Q: What does r2SCAN meta-GGA give for RbAcHgO3 (P21/m)?
A: The electron m* at 2° relative to the a–b plane normal is 0.64 mₑ, the m_e* (2° from [100]) is 0.90 mₑ and the m_e* along b is 0.91 mₑ.